{"compound": "Ag4Ca3Sn4", "space_group": "Immm, no. 71", "method": "r2SCAN", "imaginary part of the dielectric constant due to interband transitions at 0.5 eV": 29, "imaginary part of the dielectric constant due to interband transitions at 0.75 eV": 19, "imaginary part of the dielectric constant due to interband transitions at 1 eV": 11, "imaginary part of the dielectric constant due to interband transitions at 1.25 eV": 12, "imaginary part of the dielectric constant due to interband transitions at 1.5 eV": 20, "imaginary part of the dielectric constant due to interband transitions at 2 eV": 20}
{"compound": "AgCa3In3Si2", "space_group": "P-62m, no. 189", "method": "r2SCAN", "imaginary part of the dielectric constant due to interband transitions at 0.5 eV": 8.6, "imaginary part of the dielectric constant due to interband transitions at 0.75 eV": 9.7, "imaginary part of the dielectric constant due to interband transitions at 1 eV": 23, "imaginary part of the dielectric constant due to interband transitions at 1.25 eV": 41, "imaginary part of the dielectric constant due to interband transitions at 1.5 eV": 29, "imaginary part of the dielectric constant due to interband transitions at 2 eV": 33}
{"compound": "Ti2MoIn", "space_group": "P4/mmm", "method": "r2SCAN", "imaginary part of the dielectric constant due to interband transitions at 0.5 eV": 35, "imaginary part of the dielectric constant due to interband transitions at 0.75 eV": 24, "imaginary part of the dielectric constant due to interband transitions at 1 eV": 26, "imaginary part of the dielectric constant due to interband transitions at 1.25 eV": 25, "imaginary part of the dielectric constant due to interband transitions at 1.5 eV": 24, "imaginary part of the dielectric constant due to interband transitions at 2 eV": 28}
{"compound": "AuCu3Pd12", "space_group": "P4/mmm, no. 123", "method": "r2SCAN", "imaginary part of the dielectric constant due to interband transitions at 3 eV": 9.3, "imaginary part of the dielectric constant due to interband transitions at 5 eV": 5.3}
{"compound": "CoMnTiV", "space_group": "P4mm, no. 99", "method": "r2SCAN", "imaginary part of the dielectric constant due to interband transitions at 3 eV": 31, "imaginary part of the dielectric constant due to interband transitions at 5 eV": 9.9}
{"compound": "AlFePt2", "space_group": "P4/mmm, no. 123", "method": "r2SCAN", "imaginary part of the dielectric constant due to interband transitions at 0.5 eV": 34, "imaginary part of the dielectric constant due to interband transitions at 0.75 eV": 44, "imaginary part of the dielectric constant due to interband transitions at 1 eV": 48, "imaginary part of the dielectric constant due to interband transitions at 1.25 eV": 44, "imaginary part of the dielectric constant due to interband transitions at 1.5 eV": 35, "imaginary part of the dielectric constant due to interband transitions at 2 eV": 23}
{"compound": "Pd2Te3", "space_group": "R-3m, no. 166", "method": "r²SCAN+rVV10", "imaginary part of the dielectric constant due to interband transitions at 0.5 eV": 88, "imaginary part of the dielectric constant due to interband transitions at 0.75 eV": 79, "imaginary part of the dielectric constant due to interband transitions at 1 eV": 53, "imaginary part of the dielectric constant due to interband transitions at 1.25 eV": 36, "imaginary part of the dielectric constant due to interband transitions at 1.5 eV": 29, "imaginary part of the dielectric constant due to interband transitions at 2 eV": 14}
{"compound": "Au3Ca3Mg", "space_group": "Cmcm, no. 63", "method": "r2SCAN", "imaginary part of the dielectric constant due to interband transitions at 3 eV": 4.0, "imaginary part of the dielectric constant due to interband transitions at 5 eV": 4.3}